| compound | space group | system | theory | remark | result |
|---|---|---|---|---|---|
| NaLiTiTeO6 | R3, no. 146 | - | BEEF-vdW | - | hole effective mass (harmonic mean over directions) 4.074 m_e; median optical transition energy 6.905 eV |
| Zn3SiO2F6 | P-3m1, no. 164 | - | r2SCAN+D3(BJ) | doubtful | hole effective mass (harmonic mean over directions) 7.476 m_e |
| C8H6N2O2Se4 | P-1, no. 2 | +1.6% biaxial strain in the (100) plane | DFT (LDA) | - | hole effective mass (harmonic mean over directions) 0.465 m_e |
| Ga2Se2Te | I4_1md, no. 109 | -1% biaxial strain in the (100) plane | MS2 | - | hole effective mass (harmonic mean over directions) 0.461 m_e; energy relative to the unstrained structure 1.171 meV atom⁻¹; mean in-plane normal stress in the tension-positive convention -0.564 GPa |
| titanite-type CaGe2O5 | C2/c, no. 15 | at 12 GPa | DFT-PBEsol | - | hole effective mass (harmonic mean over directions) 2.629 m_e; median optical transition energy 10.13 eV |
| K2SrZn2S4 | C2/m | - | vdW-DF2 | doubtful | hole effective mass (harmonic mean over directions) 0.994 m_e |
| beryllium diphosphide | P2_1/c, no. 14 | at 2.5 GPa | mBJ | - | hole effective mass (harmonic mean over directions) 0.498 m_e |
| KB2BiO6 | R-3, no. 148 | - | DFT-r2SCAN | doubtful | hole effective mass (harmonic mean over directions) 4.191 m_e |
| Ag2CdSiS3Te | Cm, no. 8 | +2.4% biaxial strain in the (001) plane, other dimensions held | HLE17 | - | hole effective mass (harmonic mean over directions) 1.079 m_e |
| AlGaS3 | Pmm2, no. 25 | on the lattice of AlGaSe3 | DFT-PBEsol | - | hole effective mass (harmonic mean over directions) 1.236 m_e |
| carbon dioxide | P4_2/mnm, no. 136 | - | PBEsol+D3(BJ) | doubtful | hole effective mass (harmonic mean over directions) 4.307 m_e |
| ScIn3S6 | R-3 | - | vdW-DF-cx | - | hole effective mass (harmonic mean over directions) 0.902 m_e |